Relaxed structures from a DFT study of the aqueous cleavage of the Ge-O bond of Ge(OH)3-OSiH3 (a cluster model of SiGe's oxide) by OH⁻; 4 further explicit waters

They can include metastable forms and fragments. Learned potentials proposed many of the starting structures.

The reactants' complex (1 Ge, 15 H, 9 O and 1 Si atoms, charge -1, singlet), relaxed in B3LYP-D4 in a continuum of water:
26
pbc="F F F"
O -0.176 -1.012 1.476
Ge 1.352 -0.479 0.907
O 2.627 -0.252 2.152
O 2.194 -1.514 -0.272
O 1.19 1.14 0.098
Si 1.777 2.642 0.446
O 0.347 -1.957 -2.256
O -2.017 0.886 1.601
O -2.783 0.038 -0.936
O -0.397 0.732 -2.2
O -1.551 -2.389 -0.28
H -1.018 -1.92 0.441
H 2.246 -0.036 3.018
H 1.594 -1.725 -1.034
H 3.255 2.685 0.314
H 1.171 3.584 -0.524
H 1.411 3.049 1.826
H -0.35 -2.278 -1.639
H -2.511 -0.895 -0.788
H -1.565 1.742 1.607
H -1.283 0.552 -1.802
H -2.606 0.454 -0.059
H 0.167 0.952 -1.429
H 0.113 -1.005 -2.373
H -1.279 0.2 1.588
H -1.909 -3.195 0.119

The products' complex (1 Ge, 15 H, 9 O and 1 Si atoms, charge -1, singlet), relaxed in B3LYP-D4 in a continuum of water:
26
pbc="F F F"
O 0.394 0.209 0.906
Ge 1.327 1.163 -0.272
O 1.488 0.267 -1.801
O 2.947 1.487 0.351
O -1.976 -0.123 -0.036
Si -3.145 -0.921 0.742
O 4.11 -0.908 0.928
O -0.927 -0.855 -2.329
O -2.06 2.409 -0.74
O 0.618 2.772 -0.512
O 1.7 -2.123 1.416
H -0.562 0.051 0.573
H 0.621 -0.151 -2.059
H 3.431 0.647 0.568
H -2.68 -1.472 2.052
H -3.667 -2.08 -0.045
H -4.324 -0.051 1.044
H 3.287 -1.422 1.133
H -1.388 -0.598 -1.47
H -1.407 -0.383 -3.025
H -2.098 1.446 -0.446
H -2.558 2.899 -0.069
H -0.372 2.708 -0.603
H 4.617 -0.905 1.753
H 1.152 -1.318 1.231
H 1.474 -2.748 0.71

An intermediate (1 Ge, 15 H, 9 O and 1 Si atoms, charge -1, singlet), relaxed in B3LYP-D4 in a continuum of water:
26
pbc="F F F"
O -0.933 0.559 -1.098
Ge 0.291 -0.728 -0.7
O 1.054 -1.7 -2.031
O 0.827 -1.022 1.022
O 1.683 0.57 -0.885
Si 2.942 0.698 -1.915
O -3.391 -1.547 0.981
O 1.26 2.518 1.055
O -2.715 1.151 0.937
O -1.153 -1.917 -0.476
O -0.51 0.895 2.621
H -0.453 1.377 -1.305
H 0.498 -2.464 -2.246
H 1.687 -0.589 1.149
H 2.515 0.759 -3.339
H 3.66 1.963 -1.603
H 3.914 -0.42 -1.776
H -3.234 -1.963 1.842
H 0.641 2.047 1.653
H -2.552 -1.702 0.465
H -2.112 1.02 0.168
H 1.445 1.858 0.348
H -0.83 -2.787 -0.199
H -3.099 0.253 1.056
H -0.093 0.132 2.165
H -1.343 1.038 2.111

An intermediate (1 Ge, 15 H, 9 O and 1 Si atoms, charge -1, singlet), relaxed in B3LYP-D4 in a continuum of water:
26
pbc="F F F"
O 0.057 -0.74 1.699
Ge 1.464 -0.152 0.754
O 2.961 -1.152 0.668
O 1.276 1.295 -0.297
O 2.155 0.822 2.159
Si 1.865 2.341 2.679
O 0.782 -1.368 -0.831
O -2.281 -0.496 -2.485
O -3.33 -0.139 0.961
O 0.217 0.492 -2.788
O -1.579 -1.776 -0.267
H -0.612 -1.185 1.122
H 2.848 -1.827 -0.018
H 0.903 1.102 -1.182
H 2.616 3.357 1.892
H 0.42 2.692 2.613
H 2.305 2.446 4.095
H -0.258 -1.624 -0.644
H -2.687 -0.763 0.524
H -2.94 0.165 -2.224
H 0.49 0.572 -3.714
H -2.798 0.338 1.615
H -0.734 0.202 -2.79
H 0.764 -0.872 -1.679
H -2.084 -1.015 -1.645
H -1.819 -2.713 -0.221

An intermediate (1 Ge, 15 H, 9 O and 1 Si atoms, charge -1, singlet), relaxed in B3LYP-D4 in a continuum of water:
26
pbc="F F F"
O 0.039 -0.762 1.673
Ge 1.459 -0.15 0.772
O 2.952 -1.151 0.678
O 1.271 1.285 -0.289
O 2.127 0.814 2.185
Si 1.881 2.35 2.68
O 0.799 -1.387 -0.867
O -2.276 -0.509 -2.472
O -3.328 -0.122 0.957
O 0.206 0.506 -2.773
O -1.593 -1.775 -0.255
H -0.624 -1.199 1.075
H 2.84 -1.819 -0.016
H 0.897 1.089 -1.174
H 2.665 3.329 1.879
H 0.447 2.741 2.603
H 2.32 2.462 4.095
H -0.209 -1.638 -0.682
H -2.692 -0.756 0.52
H -2.948 0.141 -2.22
H 0.468 0.621 -3.698
H -2.797 0.324 1.633
H -0.744 0.21 -2.774
H 0.773 -0.874 -1.706
H -2.079 -1.026 -1.628
H -1.857 -2.705 -0.195
